Formula  Space group  Method  Remark  Highest-frequency Γ mode without LO–TO splitting [1/cm]
AsCl5  P63/mmc  MACE-MPA-0+D3(BJ) (machine-learned potential)  without LO-TO splitting  363
Ta₆ON₅  I4/mmm  SevenNet-0 (machine-learned potential)  without LO-TO splitting  560